Task: estimate the DFT-LDA result for O_N (next to 1 Ge and 2 Si) in GeSi₅N₈ (space group No. 82) (1 in 16) (remark: doubtful: it includes the strain energy of another functional's geometry).
Answer: substitution energy -0.2 eV

Task: estimate the DFT (PBEsol) result for O_N (next to 3 La and 3 Y) in LaY₂N₃ (space group No. 164) (1 in 12).
Answer: substitution energy -3.7 eV

Q: What does DFT (PBEsol) give for Bi substituting for Ge in Si4GeC3 (space group Cmm2) (under -3% of biaxial strain in the (110) plane (on the ordered crystal's own axes), 1 in 4) (remark: doubtful: it includes the strain energy of another functional's geometry)?
A: The substitution energy is 3.6 eV.

Task: estimate the DFT (PBEsol) result for In_Ag in gamma-CuTi-type ZrAg (1 in 16) (remark: doubtful).
Answer: substitution energy 0.1 eV

Q: What does PBE+D3(BJ) give for As_Se in a sheet of germanium(II) selenide (GeSe) (under -1% of biaxial strain in its plane, 1 in 16) (remark: doubtful: it includes the strain energy of another functional's geometry)?
A: The substitution energy is 1.5 eV.

Q: What does MS2 give for Sn substituting for Al (next to 8 Al, 3 Mo and 1 Ti) in TiMoAl6 (space group C2/m) (1 in 18) (remark: doubtful: it includes the strain energy of another functional's geometry)?
A: The substitution energy is 0.9 eV.

Task: estimate the r2SCAN meta-GGA result for Sb substituting for Ge (site 1 of 3) in Ge3Si5 (space group Pmm2) (1 in 12) (remark: doubtful: it includes the strain energy of another functional's geometry).
Answer: substitution energy 1.1 eV

Task: estimate the r2SCAN+rVV10 result for W_Re in rhenium nitride tetrachloride (ReNCl₄) (space group No. 79) (1 in 4) (remark: doubtful: it includes the strain energy of another functional's geometry).
Answer: substitution energy -0.1 eV

Task: estimate the DFT (PBEsol) result for Ni_Co in half-Heusler MnCoTe (1 in 8).
Answer: substitution energy -0.1 eV

Q: What does DFT (PBE) give for P_N (site 2 of 6) in Ga₅AlN₆ (space group No. 156) (1 in 24) (remark: doubtful: it includes the strain energy of another functional's geometry)?
A: The substitution energy is 2.1 eV.

Task: estimate the DFT (PBEsol) result for P substituting for Ge (site 5 of 9) in Ge3Si (space group P3m1) (1 in 27).
Answer: substitution energy 0.3 eV

Q: What does PET-OMat-S (machine-learned potential) give for Mn_Ta in TaSiAs (space group No. 129) (1 in 8)?
A: The substitution energy is 1.7 eV.

Q: What does PET-OMat-S (machine-learned potential) give for Cs substituting for Rb in RbMo3Te3 (space group P63/m) (1 in 4)?
A: The substitution energy is -0.1 eV.

Task: estimate the DFT-LDA result for S substituting for As (site 2 of 5) in GaAl4As5 (space group R3m) (1 in 15) (remark: doubtful: it includes the strain energy of another functional's geometry).
Answer: substitution energy 0.0 eV

Task: estimate the r2SCAN meta-GGA result for Ga substituting for Al in alpha-AlF3 (space group R-3c) (1 in 8) (remark: doubtful).
Answer: substitution energy 4.1 eV

Task: estimate the DFT (PBE) result for Mg_Sc (site 3 of 3) in InSc₃N₄ (space group No. 25) (under +2% of biaxial strain in the (001) plane ({10-10} on the underlying hexagonal axes), 1 in 12).
Answer: substitution energy 3.2 eV

Q: What does PBEsol+D3 give for Al_Sn in copper zinc tin sulphide (Cu₂ZnSnS₄) (space group No. 121) (1 in 4) (remark: doubtful: it includes the strain energy of another functional's geometry)?
A: The substitution energy is -1.6 eV.

Q: What does PBE+D3(BJ) give for Ga substituting for Sn (next to 1 Ge and 3 Si) in Sn2GeSi (space group R3m) (1 in 14) (remark: doubtful: it includes the strain energy of another functional's geometry)?
A: The substitution energy is 0.0 eV.

Task: estimate the WC result for Si_As (site 2 of 3) in Ga₅AlP₃As₃ (space group No. 6) (1 in 6) (remark: doubtful: it includes the strain energy of another functional's geometry).
Answer: substitution energy 1.6 eV

Q: What does DFT-LDA give for Sb_Ta in TaWS₄ (space group No. 187) (1 in 4) (remark: doubtful: it includes the strain energy of another functional's geometry)?
A: The substitution energy is 5.0 eV.

Q: What does r2SCAN meta-GGA give for Mn_Si (site 5 of 5) in SiGe (space group No. 1) (1 in 15) (remark: doubtful: the k-mesh, or the interpolation on it, may be too coarse)?
A: The substitution energy is 1.5 eV.

Q: What does PET-MAD-S 1.6 (machine-learned potential) give for Mg substituting for Ga in In5Ga2AlSb8 (space group Amm2) (1 in 4)?
A: The substitution energy is -0.2 eV.

Task: estimate the DFT (PBEsol) result for Sn_Al in ScAlIn₂O₆ (space group No. 146) (1 in 4).
Answer: substitution energy 4.7 eV

Task: estimate the r2SCAN meta-GGA result for Cd substituting for Li in LiAuS (space group Fddd) (1 in 8).
Answer: substitution energy 2.8 eV

Q: What does SevenNet-l3i5+D3(BJ) (machine-learned potential) give for Sn_Sb in paraelectric antimony sulphoiodide (1 in 8)?
A: The substitution energy is -0.2 eV.

Task: estimate the rVV10 result for Bi_V in WVS₃Se (space group No. 156) (1 in 4) (remark: doubtful: it includes the strain energy of another functional's geometry).
Answer: substitution energy 4.8 eV

Task: estimate the DFT (PBEsol) result for S_As (next to 2 Ga and 2 In) in InGa₃PAs₃ (space group No. 6) (1 in 12) (remark: doubtful).
Answer: substitution energy 0.0 eV

Q: What does DFT (PBE) give for Te_Sb in Ca₃NSb (space group No. 221) (1 in 7)?
A: The substitution energy is 0.0 eV.

Q: What does SevenNet-0 (machine-learned potential) give for Ga substituting for Ag in CaAg (space group Cmcm) (1 in 12)?
A: The substitution energy is -0.1 eV.

Task: estimate the DFT (PBEsol) result for Ge_P in InAlPAs (space group No. 156) (1 in 9) (remark: doubtful: it includes the strain energy of another functional's geometry).
Answer: substitution energy 1.4 eV

Q: What does r2SCAN meta-GGA give for Pt_Fe in alpha-elemental iron (1 in 32) (remark: doubtful: it includes the strain energy of another functional's geometry)?
A: The substitution energy is -1.3 eV.

Q: What does r2SCAN meta-GGA give for Cu substituting for Fe in C15 HfFe2 (space group Fd-3m) (1 in 16) (remark: doubtful: it includes the strain energy of another functional's geometry)?
A: The substitution energy is 0.9 eV.